Calculated properties

CoNi3GeSi3 [Pm] was studied in PET-OMat-S (machine-learned potential), where its ΔHf equals -0.43 eV atom⁻¹. Within PET-OMAD-S (machine-learned potential), Sc6InN7 [R-3m] is found to have a ΔHf of -1.77 eV atom⁻¹.